monoclinic HfO2, In–Ti complex (InHf–TiHf), net charge -1 e / r2SCAN / net Bader charge of one oxygen atom located 3.1 Å from the centre of the defect -1.32 e / net Bader charge of one hafnium atom located 3.1 Å from the centre of the defect 2.65 e / net Bader charge of one oxygen atom located 3.2 Å from the centre of the defect -1.33 e / net Bader charge of one oxygen atom located 3.6 Å from the centre of the defect -1.33 e / net Bader charge of one oxygen atom located 3.9 Å from the centre of the defect -1.34 e / average Bader charge of 2 O atoms 4.1 Å from the defect center -1.35 e